| Crystal | Symmetry | System | Functional | Remark | Result |
|---|---|---|---|---|---|
| nickel substituting for scandium at the Σ3 (112)[1-10] symmetric tilt grain boundary in L1_2 Al3Sc | - | solute concentration at the boundary of 1 atom/1.64 nm² | r2SCAN | not checked against measurements | solute segregation energy to the energetically preferred site from a substitutional site in bulk Al3Sc (negative if bound) -1.12 eV |
| amorphous In-Ga-Zn oxide (In:Ga:Zn = 2:1:3) | - | O atom (bonded to 1 In, 1 Ga and 1 Zn; to 1 In, 1 Ga and 2 Zn without the defect; 3.43 Å from the defect) at interstitial H (charge +1; as a hydroxyl; nearest metals Zn at 2.4 Å, Zn at 2.5 Å, Zn at 2.6 Å, Ga at 2.9 Å and Zn at 3.2 Å) | HSE06 on r²SCAN geometries | such values missed their lab check; a learned potential made the glass; includes a lasting rearrangement of the glass | C_Q(¹⁷O) 4.74 MHz |
| wurtzite BeO | - | Ag on Be's site | r2SCAN | - | Bader charge of the Ag atom in charge state +2 1.27 e; Bader charge of the Ag atom in charge state +1 1.15 e; Bader charge of the Ag atom in charge state 0 0.91 e; Bader charge of the Ag atom in charge state -1 0.55 e; Bader charge of the Ag atom in charge state -3 -0.68 e |
| a-InZnO (In:Zn = 5:1) | - | In atom (bonded to 5 O and 1 H; to 6 O without the defect; 2.20 Å from the defect) at an O vacancy holding one H (charge +1; as H on metal; the missing O was bonded to 3 In; nearest metals In at 2.0 Å, In at 2.3 Å, In at 2.3 Å, Zn at 3.0 Å and In at 3.4 Å) | r2SCAN | not checked against measurements; a learned potential made the glass; without the cell's charged background, about 0.2 eV higher per unit of positive charge; with the core hole its sign may differ | initial-state In 1s core-level binding energy shift relative to the In average in the defect-free film 0.55 eV; ΔEB(In 1s, initial state) with respect to the same site in the defect-free cell 0.59 eV |
| titanium disilicide | Cmcm | iodine interstitial (I_i), I on the Si site with the host atom pushed off it, p(I2) = 1 bar, assuming no compound formation | r2SCAN | not checked against measurements; the lowest interstitial has a host atom off its site, which may take a high barrier to reach; the small cell strains the interstitial, raising its energy | log₁₀ ceq (dissolved I atoms per host atom, T = 100 °C) -123.4; log₁₀ ceq (dissolved I atoms per host atom, T = 400 °C) -70.7; log₁₀ ceq (dissolved I atoms per host atom, T = 800 °C) -46.2 |
| amorphous Ga-Zn oxide (Ga:Zn = 5:1) | - | Ga atom (bonded to 4 O at 1.81 to 1.92 Å), defect-free, quenched sample 6 | r2SCAN | such values missed their lab check; a learned potential made the glass | C_Q(⁷¹Ga) -20.8 MHz; quadrupole asymmetry parameter η 0.68 |
| bixbyite-phase In2O3(111) after hydroxylation, with 3.4 OH/nm² in bridging positions | - | N atom (in H3N2; bonded to 2 H and N, and to In of the surface) of the adsorbed product of the step OH* + N2H4 → NHNH2* + H2O, 0.56 nm⁻² coverage | HSE06 ΔSCF on r²SCAN+rVV10 geometries | the product may have lower forms | BE(N 1s) relative to E_vac of the surface prior to adsorption (single-line experimental calibration) 405.22 eV |
| β-Si3N4(0001) terminated with 6.0 NH2 and 6.0 NH groups per nm² | - | reaction N-SiH2(NHtBu)* + NH2 → N-SiH(NHtBu)* + NH3 (hydrogen abstraction by a radical; following N-H* + SiH2(NHtBu)2 → N-SiH2(NHtBu)* + tBuNH2; the grafted Si is bonded to one NH of the surface), simulation cell of area 1.50 nm² | r²SCAN+rVV10 | - | top of the slab's occupied states referenced to vacuum after the step once any gaseous product has left -4.03 eV; lowest unoccupied energy level of the product slab with respect to vacuum, without any gaseous by-product -1.82 eV; outward dipole of the supercell after the reaction and removal of any gaseous by-product, minus that of the pre-reaction surface -0.03 e Å |
| amorphous SiOCN with 11% H (modelled as Si40O40N18C10H14) | - | reaction Si-N + CH3OH → Si-OCH3 + H-N of one molecule with one Si-N bond, at one 1.72 Å bond picked for a low transition state, with the attacked Si bonded to 1 O and 3 N, and the leaving N to 1 H and 2 Si at angles of 116° and 116° to the bond | PBE0-D3(BJ) on r²SCAN+rVV10 geometries | barely checked against measurements; the glass is a bond-switching model; probably about 0.2 eV too low, to judge by coupled cluster on molecules; the attacked bond doesn't fully break | saddle-point energy (isolated molecule + pristine glass taken as zero) 0.11 eV; reaction barrier measured from the molecule's most stable state beside the bond 1.10 eV |
| interstitial O in amorphous In-Ga oxide (In:Ga = 3:1) | - | at a site where it rests at charge 0 as a peroxide ion, with O bonded to In at 2.09 Å, In at 2.23 Å, and O bonded to In at 2.20 Å, In at 2.22 Å, Fermi level at the conduction band minimum, against ½O2 | HSE06 | a learned potential made the glass; not checked against measurements, and a related check on crystals missed; one site in one model | E_form, charge state -2 -0.15 eV |
| near-interface V_O in the nitrided-SiO2-on-Si(001) system | - | at a depth of 1.1 Å in amorphous SiO2 from interface 1, 2-fold coordinated by Si | HSE06 | one site in one model; shallow levels aren't counted | defect charge stable across the Si bandgap 0.00 e |
| baddeleyite (zirconium oxide) | - | carbon–chlorine complex (C_O–Cl_O), lowest-energy structure taken separately for each charge | DD-r²SCAN | the supercell may bias an open shell's anisotropy; unreliable, as a carrier is only weakly bound; not checked against measurements | minimum principal component of the elastic dipole tensor, charge state -2, Fermi level at the valence band maximum (positive for expansion) 7.0 eV; elastic dipole tensor, middle principal component, q = -2, EF at VBM, positive if the defect expands the lattice 18.1 eV; largest principal elastic dipole component, q = -2, Fermi level referenced to and set at the VBM (positive sign for lattice dilation) 28.4 eV |
| trisilylamine adsorbed on bare wurtzite ZnO(10-10) | - | coverage 0.75 per nm², reacted: split into Si3NH7 (on O) and 2 × H (on Zn), 2 Si-H bonds opened | r²SCAN+rVV10 | not checked against measurements; other products may be lower | reactive adsorption energy from the gas (negative if exothermic) -3.57 eV |
| Ge(100)-(2×1):H with one H per dimer atom | - | etch step (*Ge)2(*GeH)GeH + Br(g) → (*Ge)2(*GeH)Ge• + HBr(g) (Br• taking H), in-plane cell area of 1.28 nm² | HSE06-D3(BJ)//r²SCAN+rVV10 | not checked against measurements; the path is probably at a poor site; without the halogen atom's spin-orbit coupling | E_rxn (non-interacting products minus non-interacting reactants) -0.82 eV; energy change on forming the adsorbed products from the separated reactants -1.16 eV |
| InN (P63mc) with Si on 1.39% of the In sites (4.5×10²⁰ cm⁻³) | - | periodic array of neutral dopants, at the undoped r2SCAN lattice, no spin-orbit coupling | TASK on r²SCAN geometries | the same calculation in HSE06 missed its lab check | theoretical change in the gap between the host-like VBM and CBM on doping -0.009 eV |
| SiMe2Cl2 adsorbed on bare monoclinic HfO2(-111) | - | coverage 0.76 per nm², reacted: split into SiC2H6Cl (on Hf and O) and Cl (on Hf), 1 Si-Cl bond opened | HSE06-D3//r²SCAN+rVV10 | not checked against measurements; other products may be lower | reactive adsorption energy from the gas (negative if exothermic) -3.01 eV |
| amorphous phase of In-Ga-Zn-O with 1:2:1 cation stoichiometry | - | O atom (bonded to 2 Ga and 1 Zn; 3.94 Å from the defect) at interstitial H (charge -1; as a hydroxyl; nearest metals Ga at 2.5 Å, In at 2.7 Å, In at 3.0 Å, Ga at 3.1 Å and Zn at 3.1 Å) | HSE06 on r²SCAN geometries | such values missed their lab check; a learned potential made the glass; it may ionize in a larger cell; metals trap two of the electrons, and in HSE06 such forms are almost never as stable as charge +1 | C_Q(¹⁷O) 5.78 MHz |
| a-InZnO (In:Zn = 1:2) | - | O atom (bonded to 2 In and 2 Zn; 3.68 Å from the defect) at interstitial H (charge +1; as a hydroxyl; nearest metals Zn at 2.3 Å, In at 2.5 Å, In at 2.6 Å, In at 2.8 Å and In at 2.9 Å) | HSE06 on r²SCAN geometries | such values missed their lab check; a learned potential made the glass | C_Q(¹⁷O) 3.19 MHz |
| single Co adatom on Pt-substituted Cu(111) (Pt in 1/4 of the top layer) | - | - | RPBE | not checked against measurements; the added element's arrangement is assumed | adatom migration barrier for hopping in the most favorable direction 0.244 eV |
| rutile GeO2 (P42/mnm) doped with Cl on 3.12% of the O sites (2.2×10²¹ cm⁻³) | - | periodically doped with neutral impurities, r2SCAN cell parameters from before doping, excluding SOC | TASK on r²SCAN geometries | the same calculation in HSE06 missed its lab check | shift of the absorption onset to higher energy on filling the rigid bands of the undoped host with as many electrons 1.802 eV; optical effective mass for the same electron doping modeled by a rigid Fermi-level shift in the undoped host 0.562 m_0; bare plasma energy for the same number of electrons in the rigid bands of the undoped host 2.34 eV |
| low quartz (silicon dioxide) | - | tin–hydrogen complex (Sn_Si–H_i), lowest-energy structure taken separately for each charge | DD-r²SCAN | the supercell may bias an open shell's anisotropy; not checked against measurements | minimum principal component of the elastic dipole tensor for q = 0 (positive = expansive) 4.3 eV; median of the three elastic dipole tensor eigenvalues for the defect with charge 0 (positive when the crystal tends to expand) 6.4 eV; P1 in the 0 charge state (elastic dipole principal values ordered P1 ≥ P2 ≥ P3, positive for dilatation of the crystal) 11.7 eV |
| reaction MoCp(CO)2(NO)* + H* → Mo(CO)2(NO)* + CpH* on Mo(321) precovered with 10.8 H per nm² | - | A = 1.67 nm² | r²SCAN+rVV10//rev-vdW-DF2 | the same calculation in rev-vdW-DF2 missed its lab check on clean surfaces' barriers; the layer rearranges into a higher form than its reference, and a lower one may exist; only an estimate, as no saddle converged; the clean surface's cell may differ in width; the clean surface's value is doubtful; further bonds break past the saddle | coverage-induced shift of the transition-state energy from its clean-surface value, both relative to the gas phase 3.63 eV |
| the reaction CH3CH2CH2CH3* → CH3CH2CH2CH2* + H* on Al/Cu-terminated η2-CuAl(001) (axes b < c < a) | - | - | RPBE//rev-vdW-DF2 | not checked against measurements | reaction energy at infinite separation of the adsorbed species 0.09 eV |
| gallium(III) nitride | - | boron–beryllium complex (B_Ga–Be_i), charge 0, C1 but nearly Cs symmetry, local vibrational mode: the 10th highest of 13, in a phonon gap | r2SCAN | its lab check passed, but had no case like this | isotopic shift Δν in the harmonic approximation (¹⁰B relative to ¹¹B at the B atom of the defect) 3.0 cm-1 |
| initially clean Si(100)-p(2×2) (asymmetric dimers) with 6.8 HBr/nm² added | - | recoil ejection of SiHBr2 from the surface, SiHBr2 with 1 Si-Si bond to the surface given a translational kick straight out along the normal, its Si starting 1.29 Å under the highest atom, in a 1.18 nm² cell at 0 K | PBEsol on r²SCAN geometries | the same calculation in r2SCAN missed its lab check on differences between elements' cohesive energies | unrelaxed binding energy of SiHBr2 (cost of removal as a neutral unit, all atoms fixed) 2.80 eV |
| the reaction SiH3CH3* → CH3* + SiH3* on Si-terminated tetragonal MoSi2(112) precovered with 5.6 I per nm² | - | 1.24 nm² cell | RPBE//rev-vdW-DF2 | the barrier may be far too high, as the path may not begin at the reactant's lowest pose; the surface itself rearranges; the layer rearranges into a higher form than its reference, and a lower one may exist; the search may have missed a lower arrangement of the layer; the clean surface was searched harder than the layer; it binds differently on the clean surface | coverage-induced shift of the transition-state energy from its clean-surface value, both relative to the gas phase 1.86 eV |
| amorphous InGaZnO4 with 6.9 OH/nm² | - | band of the O-H stretch of OH bonded to Ga (one mode per cell) at the reacting site after the step O-MoO2Cl* + H2O → O-MoO2(OH)* + HCl (earlier: MoO2Cl2 binds at O-H and loses Cl as HCl), simulation cell of 1.2 nm² | PBEsol | one small patch, and a learned potential made the glass; the product may have lower forms | d_avg of the bonds involved in the stretching mode 0.972 Å |
| magnesia | - | osmium substituting for magnesium (Os_Mg), charge -1, spin 1/2, about D4h symmetry, nucleus: Os with 6 O at 2.19 to 2.43 Å, part of the defect and with the most spin | DD-PBE0 on HSE06 geometries | transition-metal guests' couplings missed their lab check; the orbital term is left out, and may be large; the isotropic part lacks core polarization | dipolar hyperfine coupling constant T of ¹⁸⁹Os (A∥ = A_iso + 2T) 43.0 MHz |
| interstitial H in amorphous Ga-Zn oxide (Ga:Zn = 1:1) | - | 162-atom sample no. 7, Fermi level at the conduction band minimum, against ½H2 | r2SCAN | a learned potential made the glass; not checked against measurements; includes a lasting rearrangement of the glass | formation energy of the charge -1 defect at its most stable site as an OH group with two electrons trapped alongside 0.61 eV |
| polar orthorhombic (Pca21) ZrO2 with La on 6.25% of the cation sites and compensating vacancies on 1.56% of the O sites | - | (111) film at -1% biaxial strain, one quasi-random Zr30La2O63 cell, uniform polarization reversal through the tetragonal structure | r²SCAN+rVV10 | this method missed its lab check; real films switch at far lower fields | intrinsic Ec from the steepest slope of the path (forward) 8.7 MV/cm; intrinsic coercive field from the maximum slope of the switching path, backward 2.8 MV/cm |
| S/Rh(100) with 10.5 S atoms nm⁻² adsorbed on the originally clean surface | - | removal of one surface atom as Rh(g), cell area 1.15 nm² | r²SCAN+rVV10 | not checked against measurements; a rebuilt layer, which a real surface needn't reach; an upper bound; r2SCAN+rVV10's magnetism here may be an artefact | lowest-energy removal cost among the sites examined, any ligands taken off the surface 6.47 eV |
| O vacancy in the vicinity of the a-In2O3/a-HfO2 interface | - | at a depth of 3.7 Å in amorphous In2O3 from interface 1, 3-fold coordinated by In | HSE06 | one site in one model; this method missed its lab check | a_iso (115In, atom with the most spin, q = +1) 5107.3 MHz |